First-principles data

| compound | system | functional | remark | Ru-Ru bond length (min) [Å] | Ru-Ru bond length (max) [Å] | Ru–O bond length to the adsorbate [Å] | Ru–C bond length to the adsorbate [Å] |
|---|---|---|---|---|---|---|---|
| bare Ru(0001) | surface Ru atom (bonded to 9 Ru, and to O and C of the adsorbate; level with the adsorbate-free surface's top heavy atom) beside reacted tricarbonyl(2,3-dimethylbutadiene)ruthenium (split into C8H10O2Ru (on Ru) and CO (on Ru)), coverage 0.99 per nm² | r2SCAN+rVV10 | other products may be lower | 2.58 | 2.79 | 2.17 | 2.36 |